Computed values

PBE+D3(BJ) predicts that SnSSe (P3m1) (+1.2% uniaxial strain along [1-100]) has an energy relative to the unstrained cell of 1.029 meV/atom and a uniaxial stress, positive in tension of 1.165 GPa.

DFT-PBE predicts that HfSnS4 (Cmmm) has a density of states within about 0.2 eV of the Fermi level of 0.075 states/eV per atom.

DFT-PBE predicts that Sr3ZnPtO6 (R-3c) has a calculated band gap of 2.50 eV.

SevenNet-0 (machine-learned potential) predicts that Hf2ZrNbO8 (Pmm2) (remark: without LO-TO splitting) has a top optical phonon of 607 cm⁻¹.

DFT-PBE predicts that SiSn (P6_3mc) (uniaxial strain ε = -1% along [1-100]) has a volume of 28.0 Å³ per atom.

WC predicts that TmN (Fm-3m) has a net moment of 1.00 μB per atom.

HSE06@PBE gives RbZn2BO3H2 (R32) a calculated band gap of 5.58 eV.

DFT-PBEsol gives In3As2Sb (I-4m2) an energy of formation of -0.13 eV per atom.

DFT-PBEsol gives GeSi5 (Pm) (+1.2% shear, axes [010] and [001]) a calculated band gap of 0.30 eV.

DFT-r2SCAN gives W4FeNiB4 (C2/m) (+3% isotropic strain within the (100) plane) a calculated band gap of 0.00 eV.

As measured, CsBr (Pm-3m) has a band gap of 7.5 eV (mean value). WC predicts that NaCl-type caesium bromide has a calculated smallest direct gap of 4.596 eV.

DFT-r2SCAN predicts that PbGe2C (R3m) (remark: doubtful: it includes the strain energy of another functional's geometry) has an energy of formation of 0.65 eV per atom.

GFN1-xTB (tight binding) predicts that anatase titanium(IV) oxide (I4_1/amd) has an energy relative to the Pbca structure of 73.36 meV/atom.

DFT-PBE predicts that ScCu4Al8 (I4/mmm) has an energy of formation of -0.28 eV per atom.

DFT-PBE gives a nanosheet of HfSn2SSe5 (uniaxially strained by -0.5% along a shortest lattice vector) an energy relative to the unstrained cell of 0.212 meV/atom and a uniaxial stress, positive in tension of -0.308 N/m.

DFT-PBEsol gives Rb2WTlF6 (Fm-3m) an energy of formation of -2.08 eV per atom.